Computed values

CsRb2InBr2Cl2 (space group P2/m, no. 10) | SCAN+rVV10 (remark: doubtful: the cell and its end members may not have kept one structure) | E_mix (ref. CsRb2InBr4 and CsRb2InCl4, both P2/m) 15.57 meV/atom